Calculated properties

| Crystal | Space group | Case | measured | Theory | Remark | Result |
|---|---|---|---|---|---|---|
| AlN | Cmc21 | Cd substituting for Al, under +3% of biaxial strain in the (10-10) plane, 12.5% Cd | - | DFT-PBEsol | - | length of lattice vector a 3.207 Å; b 5.437 Å; unit-cell edge length c 5.133 Å; ⟨d_NN⟩ (dopant site, 4-fold coordination) 2.152 Å; volumetric strain based on volume per atom 2.686 % |
| SrBiO2Cl | Cmcm | (100) surface, 8.5 Å film | - | r2SCAN+D3(BJ) | doubtful: it includes the strain energy of another functional's geometry | surface energy 1.16 J/m2 |
| C₂Si | P3m1, no. 156 | neutral Si antisite on the C site (site 3 of 4), biaxial ε_∥ = -1.2% in (0001) ({111} in cubic indices), 24 atoms/cell, Si-rich chemical potentials | - | DFT-PBE | - | ΔE_f 6.51 eV |
| cesium gold oxide (CsAuO) | Cmcm, no. 63 | (100) surface plane, d_slab = 8.7 Å | - | HSE06@PBE | - | calculated E_g 2.12 eV |
| BaCa₃F₄Cl₄ | I4mm, no. 107 | - | - | DFT-r2SCAN | - | one-third of the trace of the high-frequency dielectric tensor 2.866; direction-averaged n(0) 1.693; birefringence (n_e − n_o) -0.027 |
| GeS | R3m | - | GeS (phase not stated): band gap 1.65 eV (direct) | DFT-HSE06 | doubtful: the step to a band edge, which was taken from another method's bands, may not hold here | calculated E_g 0.22 eV |
| lithium platinum fluoride (LiPtF₆) | R3̄, no. 148 | neutral F interstitial, 32-site supercell | - | DFT-PBEsol | - | largest atomic shift in the host crystal 0.406 Å |
| ordered W₀.₅Mo₀.₅O₃ | Pm, no. 6 | - | - | rev-vdW-DF2 | - | length of lattice vector a 3.842 Å; b 3.740 Å; unit-cell edge length c 7.292 Å; volumetric mass density 6.127 g/cm^3; mean nearest-neighbour distance 1.788 Å; lattice parameter β (conventional cell) 103.6 deg |
| (112̄0)-oriented Al₄P₂AsSb surface | R3m, no. 160 | d_slab = 6.1 Å | - | PBEsol+D3(BJ) | doubtful: the gap is so narrow that the bands may be crossed or inverted | calculated lowest direct band-gap energy E_dir 0.036 eV |
| Ga4Al3InSb8 | P3m1 | - | - | MACE-MPA-0 (machine-learned potential) | - | elastic stiffness constant C44 22.05 GPa; highest zone-center phonon frequency of the computed cell 285.7 1/cm; enthalpy of mixing ΔH_mix from the P3m1 end members GaAlSb₂ and GaInSb₂ -0.328 meV/atom |
| MgNi4S8 | R-3m | Sn substituting for Ni (site 2 of 2), 1 in 8 | - | DFT-PBE | - | length of lattice vector a 6.886 Å; unit-cell edge length c 18.28 Å; ⟨d_NN⟩ (dopant site, 6-fold coordination) 2.537 Å; volumetric strain based on volume per atom 5.910 % |
| Ba4Hf2ZrPbO12 | I4/mmm | - | - | DFT-PBE | doubtful | hole effective mass (harmonic mean over directions) 1.555 m_e |
| NbWCN | Cm, no. 8 | - | - | DFT (LDA) | - | density of states within about 0.2 eV of the Fermi energy 0.133 states/eV per atom |
| Cd₄HgZnSe₃Te₃ | Cm, no. 8 | - | - | DFT-PBEsol | doubtful: the gap is so narrow that the bands may be crossed or inverted | calculated E_g 0.07 eV |
| potassium manganese oxide (KMnO₂) | Pnma, no. 62 | neutral K monovacancy, 32-site supercell | - | DFT-PBEsol | - | mean radial displacement of the defect's first coordination shell (positive outward) 0.197 Å; largest atomic shift in the host crystal 1.442 Å |
| α-TiCl3 | R-3 | Cd substituting for Ti, 12.5% Cd | - | DFT-PBEsol | doubtful: the average over energy may be far from the value at the Fermi level itself, and can even change the other way | density of states within about 0.4 eV of the Fermi energy 0.518 states/eV per atom; spin polarization near the Fermi level 89.27 % |
| lithium niobium sulfide (Li₃NbS₄) | P4̄3m, no. 215 | substitutional Cu on the Li site, 1 out of 12 | - | DFT-r2SCAN | doubtful | volumetric strain based on volume per atom -2.948 % |
| NbMoReS6 | Cm | sheet, 1 layer | - | PBE0 | - | E_vac − E_CBM 4.13 eV |
| scandium indium aluminum oxide (ScInAl₂O₆) | R3, no. 146 | - | - | PBE0 | - | calculated largest spacing between adjacent energy levels near the Fermi level 6.002 eV; calculated energy of the lowest unoccupied state relative to the highest occupied state 6.002 eV |
| (001)-oriented ordered Mg₀.₈Zn₀.₂O surface | Immm, no. 71 | d_slab = 14.8 Å | - | PBEsol+D3(BJ) | - | E_vac − E_CBM 2.44 eV |
| tungsten molybdenum silicide (WMo₂Si₆) | C222, no. 21 | - | - | DFT-PBEsol | - | formation energy from the elements -0.51 eV atom⁻¹ |
| Hf3Zr2Se10 | P-3m1 | neutral Hf vacancy (site 1 of 2), 45-atom cell | - | PBE+D3(BJ) | - | mean radial displacement of the defect's first coordination shell (positive outward) -0.106 Å; largest atomic shift in the host crystal 0.144 Å |
| Nb₃CN₂ | P6̄m2, no. 187 | - | - | DFT-r2SCAN | - | density of states within about 0.4 eV of the Fermi energy 0.402 states/eV per atom |
| Cu-Sn compound Cu₃Sn | P6₃/mmc, no. 194 | neutral Sn monovacancy, 24-atom host supercell, Cu-rich regime | - | DFT-r2SCAN | - | ΔE_f 1.65 eV |